Formula & System & Theory & Remark & Result \\
\hline
amorphous HfO2 with 6.7 OH per nm² & reaction [CH3O3S]* + HfCp(NMe2)3 → NMe2* + [CH3O3S]Hf(C5H5)(NMe2)2* (HfCp(NMe2)3 = (cyclopentadienyl)tris(dimethylamido)hafnium) at a full inhibitor layer of methanesulfonic acid (bound by MeSO3H + OH* → CH3SO3* + H2O; 4.2 per nm²), less one molecule per cell,, 1.19 nm² cell, gas at 10 Pa & transition-state theory on HSE06-D3(BJ)//r²SCAN+rVV10 & not checked against measurements; from a constrained structure, not a true saddle; one patch of a glass that a learned potential made; the product can fall back, so it assumes a further step that takes 1 s; the reference layer relaxed to a lower form; with estimated vibrations & log10 of net reaction events per site per second at 150 °C, disregarding competing reactions -17.1; log10 of net reaction events per site per second at 250 °C, disregarding competing reactions -15.4; log10 of net reaction events per site per second at 350 °C, disregarding competing reactions -15.9 \\
non-crystalline SiO2 with 4.1 surface OH groups per square nanometer & reaction O-H* + Hf(NMe2)4 → O-Hf(NMe2)3* + HNMe2 (Hf(NMe2)4 = tetrakis(dimethylamido)hafnium) at a full inhibitor layer of trimethoxy(propyl)silane (bound by Si(nPr)(OMe)3 + H* → SiC5H13O2* + CH4O; 2.8 per nm²), 1.45 nm² supercell, gas pressure 10 Pa & transition-state theory on r²SCAN+rVV10 & not checked against measurements; from a constrained structure, not a true saddle; one patch of a glass that a learned potential made; the slab has a lower form; with estimated vibrations & log10 of net reaction events per site per second at 150 °C, disregarding competing reactions -24.6; log10 of net reaction events per site per second at 250 °C, disregarding competing reactions -21.0; log10 of net reaction events per site per second at 350 °C, disregarding competing reactions -18.4 \\
bare W(110) & reaction Hf(NMe2)4 → Hf(NMe2)3* + NMe2* (Hf(NMe2)4 = tetrakis(dimethylamido)hafnium) at a full inhibitor layer of benzotriazole (bound by benzotriazole → C6H5N3*; 2.0 per nm²), 1.48 nm² cell, gas at 10 Pa & transition-state theory on rev-vdW-DF2//r²SCAN+rVV10 & not checked against measurements; with estimated vibrations & log10 of net reaction events per site per second at 150 °C, disregarding competing reactions -18.6; log10 of net reaction events per site per second at 250 °C, disregarding competing reactions -16.4; log10 of net reaction events per site per second at 350 °C, disregarding competing reactions -14.9 \\
clean ruthenium (0001) surface & reaction Ru(tmm)(CO)3 → C7H5O3Ru* + H* (by C-H scission; Ru(tmm)(CO)3 = tricarbonyl(trimethylenemethane)ruthenium) at a full inhibitor layer of benzaldehyde (bound by benzaldehyde → C7H5O* + ½ H2; 2.5 per nm²), 1.57 nm² supercell, gas pressure 10 Pa & transition-state theory on rev-vdW-DF2//r²SCAN+rVV10 & not checked against measurements; assumes that the H is carried off; the inhibitors move aside, over an unknown barrier; with estimated vibrations & log10 of net reaction events per site per second at 150 °C, disregarding competing reactions -19.1; log10 of net reaction events per site per second at 250 °C, disregarding competing reactions -15.7; log10 of net reaction events per site per second at 350 °C, disregarding competing reactions -13.4 \\
a-Si3N4 slab terminated by NH2 (4.3 nm⁻²) and NH (4.3 nm⁻²) & reaction [C6H5S]* + Mo(CO)6 → [C6H5S]Mo(CO)5* + CO at a full inhibitor layer of benzenethiol (bound by PhSH + NH2* → C6H5S* + NH3; 3.4 per nm²), 1.16 nm² supercell, gas pressure 10 Pa & transition-state theory on r²SCAN+rVV10 & not checked against measurements; an unconfirmed saddle; its edge-sharing tetrahedra may be unusually reactive; one patch of a glass that a learned potential made; the separated products may be too high; the slab has a lower form; with estimated vibrations & log10 of net reaction events per site per second at 150 °C, disregarding competing reactions -27.7; log10 of net reaction events per site per second at 250 °C, disregarding competing reactions -22.5; log10 of net reaction events per site per second at 350 °C, disregarding competing reactions -18.9 \\
O-terminated TiN(111) with 1 ML O on the sites of the next N layer and H on 1/3 of the O atoms & reaction O-H* + MoO2Cl2 → O-MoO2Cl* + HCl at a full inhibitor layer of trimethoxy(propyl)silane (bound by Si(nPr)(OMe)3 + H* → SiC5H13O2* + CH4O; 1.8 per nm²), 1.62 nm² supercell, gas pressure 10 Pa & transition-state theory on r²SCAN+rVV10 & not checked against measurements; from a constrained structure, not a true saddle; other bonds change too; the adsorbed precursor is ionized, so this holds only at about one per cell; the products lie above the transition state; with estimated vibrations & log10 of net reaction events per site per second at 250 °C, disregarding competing reactions 3.9; log10 of net reaction events per site per second at 400 °C, disregarding competing reactions 3.5; log10 of net reaction events per site per second at 550 °C, disregarding competing reactions 3.0 \\
non-crystalline Al2O3 with 7.2 surface OH groups per square nanometer & reaction [C5H7O2]* + Mo(cht)(CO)3 → [C5H7O2]Mo(cht)(CO)2* + CO (Mo(cht)(CO)3 = tricarbonyl(cycloheptatriene)molybdenum) at a full inhibitor layer of acetylacetone (enol) (bound by Hacac + OH* → C5H7O2* + H2O; 3.6 per nm²), less one molecule per cell,, 1.11 nm² supercell, gas pressure 10 Pa & transition-state theory on HSE06-D3(BJ)//r²SCAN+rVV10 & not checked against measurements; a lower path may exist; from a constrained structure, not a true saddle; one patch of a glass that a learned potential made; the slab has a lower form; the top may be a constrained point on the way into the layer; with estimated vibrations & log10 of net reaction events per site per second at 150 °C, disregarding competing reactions -28.1; log10 of net reaction events per site per second at 250 °C, disregarding competing reactions -23.2; log10 of net reaction events per site per second at 350 °C, disregarding competing reactions -19.8 \\